DFT results

With r2SCAN, we obtain for tetragonal Sc2Co2AgZn5 in P4/mbm a shortest Co–Zn distance of 2.49 Å, a shortest Sc–Co distance of 2.55 Å and a shortest Ag–Zn distance of 2.79 Å. Calculations on tetragonal RbKCaH4 in I4mm with r2SCAN yield a shortest Ca–H distance of 2.22 Å, a shortest K–H distance of 2.80 Å and a shortest Rb–H distance of 2.80 Å. With r2SCAN, we obtain for orthorhombic Ni2Ge3 in Pnma a shortest Ni–Ge distance of 2.36 Å. Calculations on tetragonal cadmium oxide (CdO) in I4/m with r2SCAN yield a shortest Cd–O distance of 2.12 Å.